With r2SCAN meta-GGA, we obtain for an In atom (bonded to 5 O; 3.91 Å from the defect) at interstitial H (charge -1; as H on metal; nearest metals Ga at 1.6 Å, Zn at 1.8 Å, Ga at 2.9 Å, Ga at 3.2 Å and In at 3.4 Å) in amorphous In-Ga-Zn oxide (In:Ga:Zn = 3:2:1) (remark: not checked against measurements; a learned potential made the glass; usually not the lowest form at this charge; without the cell's charged background, about 0.2 eV higher per unit of positive charge; with the core hole its sign may differ) an initial-state In 1s binding-energy shift (relative to its element's mean in the defect-free film) of 0.00 eV and an initial-state In 1s binding-energy shift (relative to the same atom without the defect) of 0.01 eV.
Calculations on an O atom (bonded to 2 In and 1 Ga; 2.58 Å from the defect) at an O vacancy (charge 0; the missing O was bonded to 3 Ga; nearest metals Ga at 1.5 Å, Ga at 1.8 Å, Ga at 2.4 Å, Ga at 2.9 Å and In at 3.6 Å) in amorphous In-Ga mixed oxide with a molar In-to-Ga ratio of 1:5 with LAK on r2SCAN geometries (remark: such values missed their lab check; a learned potential made the glass) yield a quadrupole coupling C_Q of ¹⁷O of 3.88 MHz.
With r2SCAN+rVV10, we obtain for magnesium and molybdenum co-doped ZrO2, monoclinic P21/c polymorph, 6.25% and 6.25% of cation sites respectively (stress-free, one quasi-random Zr28Mg2Mo2O64 cell) (remark: not checked against measurements) a mean optical permittivity of 5.06.
Calculations on gaseous Ge(SiH3)4 (name: tetrakis(silyl)germane) with binary-encounter-Bethe (BEB) theory on G0W0 levels//ωB97X-D3(BJ) (remark: not checked against measurements) yield an electron energy at the peak of the ionization cross section of 56 eV.
With HSE06 ΔSCF on r2SCAN+rVV10 geometries, we obtain for a surface O atom (bonded to 3 Hf, and to Hf of the adsorbate; 0.3 Å below the adsorbate-free surface's top heavy atom) beside intact adsorbed HfI4 on bare monoclinic HfO2(-111) (coverage 0.76 per nm²) (remark: its lab check passed, but had no case like this) a core-level O 1s binding energy (from the vacuum level of the adsorbate-free surface, calibrated to one measured line) of 535.51 eV and a core-level O 1s binding-energy shift (relative to the substrate's own line) of 0.03 eV.
Calculations on the band of the torsion of OH bonded to Si (one mode per cell) at the reacting site after the step Hf-O-H* + AlMe3 → Hf-O-AlMe2* + CH4 (earlier: HfCl4 binds at O-H and loses Cl as HCl, then H2O replaces the grafted group's Cl with OH, releasing HCl (three times)) on alpha-cristobalite SiO2 (101) surface carrying 4.9 × 10¹⁴ single silanols/cm² (1.6 nm² cell) with DFT (PBEsol) (remark: such values missed their lab check in r2SCAN+rVV10; the product may have lower forms) yield a harmonic wavenumber of 972 cm-1.
Calculations on Cu diffusion in bulk Ru with RPBE+D4 (remark: the same calculation in r2SCAN missed its lab check) yield an activation energy including any defect formation of 5.17 eV.
Calculations on Hg on In's site in bixbyite In2O3 [Ia-3] (on the In site with 6 O neighbours at a mean 2.19 Å, net spin 1 μB at charge 0 and 0 μB at charge -1) with r2SCAN meta-GGA (remark: such values missed their lab check) yield a relaxation energy (charge 0, from the geometry of charge -1) of 0.64 eV, a Huang Rhys factor (charge 0, from the geometry of charge -1) of 15, an effective phonon energy (charge 0, along the 0/-1 configuration coordinate) of 34 meV, a relaxation energy (charge -1, from the geometry of charge 0) of 0.75 eV, a Huang Rhys factor (charge -1, from the geometry of charge 0) of 19 and an effective phonon energy (charge -1, along the 0/-1 configuration coordinate) of 34 meV.
Calculations on the band of the rock of CH3 bonded to N (the 2nd highest in wavenumber of 4 such; 2 modes per cell) at the reacting site after the step SiMe3(NMe2) → SiMe3* + NMe2* on bare hexagonal La2O3(0001) (1.2 nm² cell) with DFT (PBEsol) (remark: not checked against measurements; the product may have lower forms) yield an infrared intensity (per cell, field normal to the surface) of 3.2 km/mol.
With harmonic transition-state theory on optB88-vdW//rev-vdW-DF2, we obtain for the reaction Mo(PhEt)2* → Mo(cyclo[C(CHCH3)CHCHCHCHCH])(PhEt)* + H* on Mo(321) precovered with 7.8 O per nm² (1.67 nm² cell, PhEt: ethylbenzene) (remark: the same calculation in rev-vdW-DF2 missed its lab check on clean surfaces' barriers; a pose with a barely broken bond is lower; an adsorbate's ring lies on the surface, and has nearly left its metal; an adsorbed state may be short-lived; may be too fast, as any rise to the separated fragments isn't counted) a log10 of the forward rate constant in s⁻¹ (200 °C) of 7.3, a log10 of the forward rate constant in s⁻¹ (300 °C) of 8.2 and a log10 of the forward rate constant in s⁻¹ (400 °C) of 8.9.
Calculations on Hf on Si's site in beta-Si3N4 [P63/m] (charge -2, no free-carrier scattering, 1e20 defects/cm³, averaged over directions) with HSE06 (partly with r2SCAN force constants) + T-matrix and Boltzmann transport (remark: the same calculation in r2SCAN missed its lab check on dopants that give free carriers; the defect's scattering is probably a little low; this method makes the pure crystal's conductivity far too high) yield a lattice thermal conductivity at 300 K (free paths limited by boundaries to 20 nm) of 14.3 W/(m K), a lattice thermal conductivity at 300 K (free paths limited by boundaries to 100 nm) of 22.2 W/(m K) and a lattice thermal conductivity at 300 K (free paths limited by boundaries to 1000 nm) of 30.4 W/(m K).
With r2SCAN+rVV10, we obtain for a free-standing (100) slab of polar orthorhombic (Pca21) ZrO2 with 6 cation layers (polar axis c, 1×2 cell, bare, doped with 1 Hf for Zr per 51 Å² cell, dopants in the middle layers) (remark: not checked against measurements; the doped film is only metastable) a mean effective coordination number of Hf of 6.5, a mean bond length of Hf of 2.122 Å, a mean Bader charge of Hf of 2.66 e and a mean change in the bond vectors far from the dopants of 0.00 Å.
With r2SCAN meta-GGA, we obtain for diffusion of the Ti self-interstitial along the (101) twin boundary in C54 TiSi2 (with a the shortest axis and c the longest) (remark: not checked against measurements; a path might leave an antisite behind; may depend on the cell's width) a migration barrier in the easiest direction minus the bulk's, plus the segregation energy of 0.14 eV.
Calculations on the elementary step NH3* + O* → NH2* + OH* on Hf/N-terminated HfN(100) with harmonic transition-state theory on r2SCAN+rVV10//rev-vdW-DF2 (remark: the same calculation in rev-vdW-DF2 missed its lab check on barriers) yield a log10 of the backward rate constant in s⁻¹ (300 °C, per site at unit coverages) of 6.8.
With HSE06 + a hydrogenic model with r2SCAN's band mass, we obtain for Si_{Al} in InAlP2 [P-4m2] (remark: this method missed its lab check) a transition level above valence band (+1/0) of 2.22 eV and a transition level below conduction band (+1/0) of 0.05 eV.
With r2SCAN meta-GGA, we obtain for an additional C atom in a-Mo2C (mean over cells, at the highest saddle of the easiest endless path) (remark: a learned potential made the glass) a distance from C to the nearest host atom of 1.58 Å and a coordination number of C of 5.3.
With LAK on r2SCAN geometries, we obtain for InAlP2 (P-4m2) with Cd on 12.5% of the Al sites (1.4×10²¹ cm⁻³) (ordered alloy, periodic array of neutral dopants, at the undoped r2SCAN lattice, no spin-orbit coupling) (remark: not checked against measurements) an energy of the conduction valley at 0.21 of the way from Γ to Z relative to the band edge (undoped host) of 0.137 eV, a change on doping in the energy of the conduction valley at 0.21 of the way from Γ to Z relative to the band edge of -0.019 eV, an energy of the conduction valley at R relative to the band edge (undoped host) of 0.324 eV and a change on doping in the energy of the conduction valley at R relative to the band edge of -0.055 eV.
Calculations on an In atom (bonded to 6 O; 2.75 Å from the defect) at interstitial H (charge +1; as a hydroxyl; nearest metals Zn at 2.4 Å, Ga at 2.6 Å, Zn at 2.6 Å, Zn at 2.7 Å and In at 2.8 Å) in amorphous InGaZnO_x (In/Ga/Zn molar ratio 5/1/6) with HSE06 on r2SCAN geometries (remark: such values missed their lab check, which had only other elements; a learned potential made the glass) yield a quadrupole coupling C_Q of ¹¹⁵In of 199 MHz.
With r2SCAN meta-GGA, we obtain for a Ga atom (bonded to 6 O; 3.35 Å from the defect) at interstitial H (charge -1; as H on metal; nearest metals Ga at 1.5 Å, Zn at 2.2 Å, Ga at 2.7 Å, Ga at 3.0 Å and Ga at 3.3 Å) in amorphous Ga-Zn mixed oxide with a molar Ga-to-Zn ratio of 5:1 (remark: not checked against measurements; a learned potential made the glass; usually not the lowest form at this charge; includes a lasting rearrangement of the glass; without the cell's charged background, about 0.2 eV higher per unit of positive charge; with the core hole its sign may differ) an initial-state Ga 1s binding-energy shift (relative to its element's mean in the defect-free film) of -0.12 eV and an initial-state Ga 1s binding-energy shift (relative to the same atom without the defect) of 0.10 eV.
With rev-vdW-DF2//r2SCAN+rVV10, we obtain for the etch step HCl(g) → Cl (on 1 Al) + H (on 1 O), with the surface's O-Al and O-Al parted (HCl splitting its H-Cl bond, starting over Al and O) on amorphous Al2O3 with 7.2 F per nm² (1.11 nm² cell) (remark: not checked against measurements; one patch of a glass that a learned potential made; other bonds change too; the surface is metastable, as it has a lower form) an energy of the same dissociation (from the separated reactants to its lowest product found, which may be bonded otherwise than in the equation) of -1.36 eV.
Calculations on Ge interstitial at the interstitial-type Frank partial dislocation in Si [Fd-3m] (Burgers vector 1/3⟨111⟩, line along ⟨110⟩, fault plane (111), core structure: 5/7 ring, with every atom fourfold, one defect per 15.4 Å of line) with r2SCAN meta-GGA (remark: this method missed its lab check; the core shifts or is rebuilt, so it depends on the defects' spacing) yield a binding energy to the dislocation (positive if they attract, Fermi level at mid-gap, charge 0 at the core and +2 in the bulk) of 2.98 eV and a binding energy to the dislocation (positive if they attract, charge 0) of 3.04 eV.
With r2SCAN meta-GGA, we obtain for In at the Σ27 (115) symmetric tilt grain boundary (tilt axis [1-10]) in fcc Cu (substituting for Cu 2.0 Å from the boundary plane, one solute atom per 1.00 nm²) (remark: this method missed its lab check) a segregation energy from a substitutional site in bulk Cu (negative if bound) of -0.21 eV.
With harmonic transition-state theory on RPBE//rev-vdW-DF2, we obtain for the reaction H2* → 2 H* on Al-terminated Al3Ti(110) precovered with 11.4 Cl per nm² (1.4 nm² cell) (remark: the surface itself rearranges; the layer rearranges into a lower form than its reference; an adsorbed state may be short-lived; the layer has a lower arrangement that the search missed; the barrier may be far too high, as the path may not begin at the reactant's lowest pose; may include a further rebuilding of the surface; a lower path may have been missed; DFT didn't follow the whole path) a log10 of the backward rate constant in s⁻¹ (300 °C, per site at unit coverages) of 3.5.
With r2SCAN+rVV10, we obtain for the reaction SiH2CH3* + H* → SiH2* + CH4(g) (elimination from an adsorbed fragment; the group's CH3 leaves with the other site's H) at neighbouring atoms of two dimers in one row (Ge-SiH2CH3 and Ge-H) on otherwise H-saturated Ge(001)(2×1) (2.56 nm² cell) (remark: not checked against measurements; a lower path may exist; a spin crossing wasn't calculated; a state with two lone dangling bonds may have a lower, spin-polarized form; other bonds change too; the path's product lies well above the lowest) a reverse barrier (from the adsorbed products) of 1.09 eV.